## amorphous In-Ga-Zn-O (In:Ga:Zn = 1:1:4), O atom (bonded to 1 In, 1 Ga and 2 Zn; 2.94 Å from the defect) at an O vacancy holding two H (charge 0; as two H on metals; the missing O was bonded to 1 Ga and 2 Zn; nearest metals Zn at 1.8 Å, Zn at 1.9 Å, Ga at 2.4 Å, Zn at 3.3 Å and Ga at 3.3 Å)
HSE06 on r2SCAN geometries results
remark: such values missed their lab check; a learned potential made the glass
¹⁷O quadrupolar coupling constant C_Q: -3.78 MHz

## amorphous InGaZnO$_{4}$ with a low mass density of 5.24 g cm⁻³, O atom (bonded to 1 In, 2 Ga and 1 Zn; 2.87 Å from the defect) at an O vacancy holding one H (charge -1; as H on metal; the missing O was bonded to 2 In and 1 Ga; nearest metals In at 1.6 Å, In at 2.0 Å, In at 2.9 Å, In at 3.5 Å and Ga at 3.5 Å)
LAK on r2SCAN geometries results
remark: such values missed their lab check; a learned potential made the glass; metals trap two of the electrons, and in HSE06 such forms are almost never as stable as charge +1; the sign means little, as η is near 1
¹⁷O quadrupolar coupling constant C_Q: 2.58 MHz

## amorphous InGaO_x (In/Ga = 1/5), O atom (bonded to 3 Ga; 3.50 Å from the defect) at interstitial H (charge +1; as a hydroxyl; nearest metals Ga at 2.3 Å, Ga at 2.6 Å, Ga at 2.6 Å, Ga at 2.7 Å and Ga at 2.9 Å)
HSE06 on r2SCAN geometries results
remark: such values missed their lab check; a learned potential made the glass
¹⁷O quadrupolar coupling constant C_Q: 6.78 MHz

## amorphous InZnO_x (In/Zn = 1/2), O atom (bonded to 3 In and 1 Zn; 3.58 Å from the defect) at interstitial H (charge -1; as a hydroxyl; nearest metals Zn at 2.3 Å, Zn at 2.6 Å, Zn at 2.6 Å, Zn at 2.6 Å and Zn at 2.7 Å)
r2SCAN results
remark: such values missed their lab check; a learned potential made the glass; it may ionize in a larger cell; metals trap two of the electrons, and in HSE06 such forms are almost never as stable as charge +1
¹⁷O quadrupolar coupling constant C_Q: 1.63 MHz
electric-field-gradient (EFG) asymmetry η: 0.14

## amorphous Ga-Zn oxide (Ga:Zn = 1:5), O atom (bonded to 1 Ga and 3 Zn; 3.53 Å from the defect) at an O vacancy holding two H (charge +2; as one H on metal and a hydroxyl; the missing O was bonded to 2 Ga and 1 Zn; nearest metals Ga at 1.4 Å, Zn at 1.9 Å, Ga at 2.3 Å, Zn at 3.6 Å and Zn at 3.6 Å)
HSE06 on r2SCAN geometries results
remark: such values missed their lab check; a learned potential made the glass; includes a lasting rearrangement of the glass
¹⁷O quadrupolar coupling constant C_Q: 1.64 MHz

## amorphous InZnO_x (In/Zn = 1/5), O atom (bonded to 4 Zn; to 1 In and 4 Zn without the defect; 2.95 Å from the defect) at interstitial H (charge -1; as a hydroxyl; nearest metals Zn at 2.3 Å, Zn at 2.4 Å, Zn at 2.4 Å, Zn at 2.5 Å and In at 2.8 Å)
HSE06 on r2SCAN geometries results
remark: such values missed their lab check; a learned potential made the glass; it may ionize in a larger cell; metals trap two of the electrons, and in HSE06 such forms are almost never as stable as charge +1
¹⁷O quadrupolar coupling constant C_Q: -1.19 MHz

## amorphous In-Ga-Zn-O (In:Ga:Zn = 2:1:1), O atom (bonded to 3 In; 3.16 Å from the defect) at an O vacancy holding one H (charge -1; as H on metal; the missing O was bonded to 3 In and 1 Zn; nearest metals Zn at 1.9 Å, In at 2.2 Å, In at 2.2 Å, In at 2.8 Å and Zn at 3.5 Å)
LAK on r2SCAN geometries results
remark: such values missed their lab check; a learned potential made the glass; it may ionize in a larger cell; metals trap two of the electrons, and in HSE06 such forms are almost never as stable as charge +1
¹⁷O quadrupolar coupling constant C_Q: 4.50 MHz

## amorphous In-Ga-Zn-O (In:Ga:Zn = 3:1:2), O atom (bonded to 2 Ga and 1 Zn; to 1 In and 2 Ga without the defect; 2.97 Å from the defect) at an O vacancy holding two H (charge +2; as one H on metal and a hydroxyl; the missing O was bonded to 1 In, 1 Ga and 2 Zn; nearest metals Zn at 1.7 Å, Ga at 2.0 Å, Zn at 2.1 Å, In at 3.0 Å and Ga at 3.4 Å)
r2SCAN results
remark: such values missed their lab check; a learned potential made the glass; includes a lasting rearrangement of the glass
¹⁷O quadrupolar coupling constant C_Q: 5.06 MHz
electric-field-gradient (EFG) asymmetry η: 0.58

## amorphous In-Ga-Zn-O (In:Ga:Zn = 4:2:3), O atom (bonded to 2 In and 2 Zn; 2.87 Å from the defect) at an O vacancy (charge +2; the missing O was bonded to 2 In and 2 Zn; nearest metals Zn at 2.3 Å, In at 2.5 Å, Zn at 2.6 Å, In at 3.1 Å and In at 3.3 Å)
LAK on r2SCAN geometries results
remark: such values missed their lab check; a learned potential made the glass
¹⁷O quadrupolar coupling constant C_Q: 3.72 MHz

## amorphous In-Ga-Zn-O (In:Ga:Zn = 2:1:2), O atom (bonded to 2 In and 2 Zn; 3.43 Å from the defect) at an O vacancy holding one H (charge -1; as H on metal; the missing O was bonded to 3 In and 1 Ga; nearest metals Ga at 1.6 Å, In at 2.2 Å, In at 2.4 Å, In at 2.5 Å and Ga at 3.4 Å)
r2SCAN results
remark: such values missed their lab check; a learned potential made the glass; the structure isn't a minimum in HSE06; it may ionize in a larger cell; metals trap two of the electrons, and in HSE06 such forms are almost never as stable as charge +1
¹⁷O quadrupolar coupling constant C_Q: 2.46 MHz
electric-field-gradient (EFG) asymmetry η: 0.77

## amorphous InGaO_x (In/Ga = 1/2), O atom (bonded to 3 In and 1 Ga at 1.82 to 2.49 Å), quenched sample no. 1, free of defects
HSE06 on r2SCAN geometries results
remark: such values missed their lab check; a learned potential made the glass
¹⁷O quadrupolar coupling constant C_Q: -1.55 MHz

## amorphous InZnO_x (In/Zn = 1/3), O atom (bonded to 4 Zn; 3.54 Å from the defect) at an O vacancy (charge 0; the missing O was bonded to 1 In and 3 Zn; nearest metals Zn at 1.8 Å, Zn at 1.8 Å, Zn at 1.8 Å, In at 2.2 Å and Zn at 3.1 Å)
r2SCAN results
remark: such values missed their lab check; a learned potential made the glass; includes a lasting rearrangement of the glass
¹⁷O quadrupolar coupling constant C_Q: 2.07 MHz
electric-field-gradient (EFG) asymmetry η: 0.68

## amorphous In-Ga-Zn-O (In:Ga:Zn = 1:3:2), O atom (bonded to 3 In and 1 Ga; 3.64 Å from the defect) at interstitial H (charge +1; as a hydroxyl; nearest metals Zn at 2.5 Å, In at 2.7 Å, Zn at 2.8 Å, Ga at 3.0 Å and Zn at 3.0 Å)
r2SCAN results
remark: such values missed their lab check; a learned potential made the glass; the sign means little, as η is near 1
¹⁷O quadrupolar coupling constant C_Q: -2.62 MHz
electric-field-gradient (EFG) asymmetry η: 0.92

## amorphous Ga2O3, O atom (bonded to 3 Ga; 3.92 Å from the defect) at an O vacancy (charge 0; the missing O was bonded to 4 Ga; nearest metals Ga at 1.4 Å, Ga at 2.0 Å, Ga at 2.1 Å, Ga at 2.2 Å and Ga at 3.4 Å)
HSE06 on r2SCAN geometries results
remark: such values missed their lab check; a learned potential made the glass
¹⁷O quadrupolar coupling constant C_Q: 6.97 MHz

## amorphous GaZnO_x (Ga/Zn = 1/2), O atom (bonded to 4 Zn at 1.92 to 2.00 Å), quenched sample no. 2, free of defects
r2SCAN with semicore states results
remark: such values missed their lab check; a learned potential made the glass
¹⁷O quadrupolar coupling constant C_Q: 2.06 MHz

## amorphous InZnO_x (In/Zn = 1/1), O atom (bonded to 3 In and 1 Zn at 2.12 to 2.35 Å), quenched sample no. 3, free of defects
r2SCAN results
remark: such values missed their lab check; a learned potential made the glass
¹⁷O quadrupolar coupling constant C_Q: 3.63 MHz
electric-field-gradient (EFG) asymmetry η: 0.48